Computed values

* Tl4TeSe4 (No. 12): r2SCAN+rVV10 volume 29.1 Å³ per atom
* SnVI4 (C2/m): r2SCAN+U+rVV10 hole mass (at 14° from the normal to the bc plane) 1.2 m_e, hole mass (along b) 1.6 m_e, hole mass (at 14° from c) 2.6 m_e
* Ba9Ca3La4Fe8O30 (No. 1): r2SCAN+U formation energy -2.77 eV per atom
* PtAu3Zn8 (Fmmm): DFT (r2SCAN) colour CIELAB (L*) 90, colour CIELAB (a*) -1, colour CIELAB (b*) 4, colour CIELAB (C*) 4
* K2Fe(SO4)2·2H2O (P-1): r2SCAN+U mean Bader charge (K) 0.89 e, mean Bader charge (Fe) 1.57 e, mean Bader charge (H) 0.64 e, mean Bader charge (S) 4.07 e, mean Bader charge (O) -1.40 e
* Sr2CrSnO6 (No. 123): r2SCAN+U shear modulus 48.2 GPa, Young's modulus 132 GPa, Poisson ratio 0.37, density 5.95 g/cm³, hydrostatic bulk modulus 175 GPa, universal anisotropy index 37
* C6H5BrN2O2 (No. 33): r2SCAN+rVV10 mean Bader charge (C) 0.13 e, mean Bader charge (H) 0.26 e, mean Bader charge (O) -0.52 e, mean Bader charge (N) -0.49 e, mean Bader charge (Br) -0.06 e
* Sc2PtAg (No. 123): DFT (r2SCAN) elastic constant (C11) 160 GPa, elastic constant (C12) 93.0 GPa, elastic constant (C13) 93.2 GPa, elastic constant (C33) 136 GPa, elastic constant (C44) 46.8 GPa, elastic constant (C66) 44.6 GPa
* GaNb4Te8 (No. 160): r2SCAN+rVV10 mean Bader basin volume (Ga) 18.3 Å³, mean Bader basin volume (Nb) 16.0 Å³, mean Bader basin volume (Te) 33.6 Å³
* KMnBr4 (No. 2): r2SCAN+U+rVV10 distance to the next valence band of its spin 0.06 eV
* NiAuZn3 (No. 11): DFT (r2SCAN) permittivity at 633 nm (ε1) -6.4, permittivity at 633 nm (ε2) 18
* Na2Bi5AuO11 (No. 127): DFT (r2SCAN) electrons per atom (filled shells, O 2p) 5.0, band centre from the valence band top (filled shells, O 2p) -2.79 eV
* Y5Ru2In2 (No. 64): DFT (r2SCAN) unscreened plasma energy of free electrons 2.23 eV, least unscreened plasma energy over polarisations 1.61 eV, lowest plasmon 12.48 eV, plasmonic quality −ε1/ε2 at 633 nm 0.31, sunlight absorbed by an opaque piece 39 %, daylight through a 10 nm film 27 %
* Ru5RhGa6 (No. 71): DFT (r2SCAN) states at the Fermi level 0.76 per eV per atom
* MgIn3Bi (No. 2): r2SCAN+rVV10 mean Bader charge (Mg) 1.42 e, mean Bader charge (In) -0.25 e, mean Bader charge (Bi) -0.67 e
* CaAgZn11 (No. 12): DFT (r2SCAN) interband ε2 (3 eV) 11, interband ε2 (5 eV) 3.5